Computed values

crystal & space group & theory & remark & result \\
\hline
Sr$_2$AlFeO$_6$ & Fm-3m & HSE06 & not the ground state & shear sound speed (polycrystalline) 4.608 km s⁻¹; Θ$_D$ (elastic) 690.4 K \\
Cd$_3$ZnTe$_3$S & Pmm2 & Stillinger-Weber (force field) & - & shear sound speed (polycrystalline) 2.051 km s⁻¹; Θ$_D$ (elastic) 219.6 K \\
Sn$_3$SiGe & R3m & GFN1-xTB (tight binding) & - & shear sound speed (polycrystalline) 1.942 km s⁻¹; Θ$_D$ (elastic) 211.6 K \\
FeRu2In & R-3m & PBEsol & - & shear sound speed (polycrystalline) 2.695 km s⁻¹; Θ$_D$ (elastic) 369.9 K \\
Sc2Cu2S2TeSe & Cm & PBEsol & - & shear sound speed (polycrystalline) 2.518 km s⁻¹; Θ$_D$ (elastic) 308.0 K; reciprocal of the direction-averaged inverse hole effective mass 0.269 mₑ \\
TiTa$_3$Si$_2$ & Fmm2 & PBEsol & - & shear sound speed (polycrystalline) 3.373 km s⁻¹; Θ$_D$ (elastic) 445.5 K \\
CuAgAl$_2$Te$_4$ & I-4 & PBEsol & - & shear sound speed (polycrystalline) 1.986 km s⁻¹; Θ$_D$ (elastic) 217.3 K \\
Al$_5$P$_2$As$_3$ & I-4m2 & PBEsol & - & shear sound speed (polycrystalline) 3.618 km s⁻¹; Θ$_D$ (elastic) 428.6 K \\
LaLuSe$_3$ & Pnma & PBEsol & - & shear sound speed (polycrystalline) 1.996 km s⁻¹; Θ$_D$ (elastic) 223.1 K \\
Ta3Nb2Bi & Cmmm & SevenNet-l3i5 (machine-learned potential) & doubtful: it relaxed to a cell whose proportions differ from the given one's by over 8% & shear sound speed (polycrystalline) 1.116 km s⁻¹; Θ$_D$ (elastic) 141.4 K \\
AlIn$_2$BNP$_3$ & Cm & MACE-MPA-0 (machine-learned potential) & - & shear sound speed (polycrystalline) 2.430 km s⁻¹; Θ$_D$ (elastic) 307.1 K \\
AcLuS$_3$ & Cmcm & HISS & - & shear sound speed (polycrystalline) 2.475 km s⁻¹; Θ$_D$ (elastic) 281.8 K \\
MgCdHgTe3 & Cm & PBEsol & - & shear sound speed (polycrystalline) 1.492 km s⁻¹; Θ$_D$ (elastic) 154.2 K \\
Sc$_3$HfZr$_2$P$_6$ & C2/m & MACE-MPA-0 (machine-learned potential) & - & shear sound speed (polycrystalline) 3.975 km s⁻¹; Θ$_D$ (elastic) 496.7 K \\
Ta2AlW6Ti3 & Imm2 & MACE-MPA-0 (machine-learned potential) & - & shear sound speed (polycrystalline) 2.419 km s⁻¹; Θ$_D$ (elastic) 318.0 K \\
ZnCdHg$_2$SeS$_2$Te & Pm & N12 & - & shear sound speed (polycrystalline) 1.612 km s⁻¹; Θ$_D$ (elastic) 180.1 K \\
Hf$_3$Ti$_3$MoW$_2$Cu$_3$ & Imm2 & PET-MAD-S 1.6 (machine-learned potential) & - & shear sound speed (polycrystalline) 2.182 km s⁻¹; Θ$_D$ (elastic) 288.2 K \\
NaCaClBr$_2$ & Cmcm & PBEsol & - & shear sound speed (polycrystalline) 1.621 km s⁻¹; Θ$_D$ (elastic) 180.4 K \\
In$_3$Sn$_2$PbSb$_3$ & R3 & MACE-MPA-0 (machine-learned potential) & - & shear sound speed (polycrystalline) 1.289 km s⁻¹; Θ$_D$ (elastic) 137.2 K \\
FeNiPt8 & P2/m & PET-OMat-S (machine-learned potential) & - & shear sound speed (polycrystalline) 1.881 km s⁻¹; Θ$_D$ (elastic) 256.1 K \\
Y3ZnAlIn & I4/mmm & PET-OMat-S (machine-learned potential) & - & shear sound speed (polycrystalline) 2.389 km s⁻¹; Θ$_D$ (elastic) 273.6 K \\
BiSbAlS$_4$Cl & Cm & HSE06+D3(BJ) & - & shear sound speed (polycrystalline) 2.386 km s⁻¹; Θ$_D$ (elastic) 285.9 K \\
Y$_4$Lu$_2$WO$_{12}$ & P-1 & PBEsol & - & shear sound speed (polycrystalline) 3.146 km s⁻¹; Θ$_D$ (elastic) 444.1 K \\
MoW2Mn6Pt3 & C2/m & MACE-MPA-0 (machine-learned potential) & - & shear sound speed (polycrystalline) 2.589 km s⁻¹; Θ$_D$ (elastic) 357.0 K \\